Formula	Functional	Remark	Result
O/Pt(111) at +4% strain	r²SCAN (our DFT code, four layers)	-	E_ads(O) from 1/2 to 1 ML -0.14 eV
oxygen on a monolayer of Pt on Pd(111) at +4% strain	the mean of r²SCAN and BEEF-vdW	-	E_ads(O) from 1/2 to 1 ML 0.07 eV; ΔE_swap of the top two layers with O adsorbed -0.078 eV per atom
copper Σ5(100) twist boundary with interstitial oxygen at site 2	r²SCAN (CP2K, on a learned potential's structure, mesh ang: 28, transmission mesh ang: 130)	-	specific resistance 0.51 fΩ m²
O on Sc–Y–Sc(0001) under +2% strain	the mean of r²SCAN and BEEF-vdW	a layer is far from its own lattice	adsorption energy ΔE_O at θ = 1/4 ML -6.59 eV; incremental adsorption energy of O from 1/4 to 1/2 ML coverage -6.65 eV; ΔE_swap of the top two layers with O adsorbed 0.22 eV per atom